First-principles data

Calculations on single-layer ZrS2 stacked on polar single-layer CuBiP2S6 ((√3×√3)R30° on (1×1), polar layer strained to fit, with ZrS2 on its Cu-bearing face and its dipole pointing toward that face) with r2SCAN+rVV10 (remark: not checked against measurements) yield an energy of the ZrS2 valence-band top with respect to the polar layer's valence-band top of -0.687 eV, an energy of the highest ZrS2 valence state with respect to the vacuum underneath the polar layer of -7.124 eV, a conduction band offset ΔE_c (ZrS2 minus polar layer) of -1.508 eV and an E_C of ZrS2 relative to E_vac on the polar-layer side of the stack of -5.597 eV.

Calculations on single-layer ZrSe2 stacked on polar single-layer Al2Se3 with the α-In2Se3 structure (1×1 on 1×1 unit cells, mismatch taken up by the polar layer, its dipole directed away from ZrSe2, which is on the side with sixfold coordination) with optB86b-vdW (remark: not checked against measurements) yield an energy of the ZrSe2 valence-band top with respect to the polar layer's valence-band top of 0.968 eV, an energy of the highest ZrSe2 valence state with respect to the vacuum underneath the polar layer of -3.909 eV, a conduction band offset ΔE_c (ZrSe2 minus polar layer) of -0.378 eV and an E_C of ZrSe2 relative to E_vac on the polar-layer side of the stack of -3.523 eV.

Calculations on single-layer H-MoTe2 atop polar single-layer CuBiP2S6 (√3×√3 on 1×1 cells, rotated by 30°, the polar layer strained to fit, the polar layer's dipole away from H-MoTe2, which lies on its side without the Cu) with optB86b-vdW (remark: not checked against measurements) yield a valence band offset (H-MoTe2's edge minus the polar layer's) of 1.138 eV, a valence band edge of H-MoTe2 relative to the vacuum below the polar layer of -4.806 eV, a conduction band offset (H-MoTe2's edge minus the polar layer's) of 0.252 eV and a conduction band edge of H-MoTe2 relative to the vacuum below the polar layer of -3.651 eV.

Calculations on H-WTe2 (one layer) over a polar α-In2Se3-prototype Ga2S3 monolayer (1×1 on 1×1 cells, the polar layer strained to fit, the polar layer's dipole away from H-WTe2, which lies on its sixfold side) with HSE06 on r2SCAN+rVV10 geometries (remark: not checked against measurements) yield a valence band offset (H-WTe2's edge minus the polar layer's) of 2.316 eV, a valence band edge of H-WTe2 relative to the vacuum below the polar layer of -3.404 eV, a conduction band offset (H-WTe2's edge minus the polar layer's) of 1.067 eV and a conduction band edge of H-WTe2 relative to the vacuum below the polar layer of -1.920 eV.

With rev-vdW-DF2 with spin-orbit coupling, we obtain for single-layer PtS2 stacked on polar single-layer CuGaP2Se6 ((√3×√3)R30° on (1×1), polar layer strained to fit, with PtS2 on its Cu-bearing face and its dipole pointing toward that face) (remark: not checked against measurements; the polarity is only the starting one, as the polar layer doesn't keep both) an energy of the PtS2 valence-band top with respect to the polar layer's valence-band top of -0.889 eV, an energy of the highest PtS2 valence state with respect to the vacuum underneath the polar layer of -5.903 eV, a conduction band offset ΔE_c (PtS2 minus polar layer) of 0.082 eV and an E_C of PtS2 relative to E_vac on the polar-layer side of the stack of -4.336 eV.